Simulation summary

Task: estimate the PBE0-D3(BJ)//ωB97X-D3(BJ) result for the gas-phase dissociation GeH(NMe2)2 → GeH(NMe2) + NMe2 (remark: not checked against measurements).
Answer: bond dissociation energy (BDE) at 0 K 1.28 eV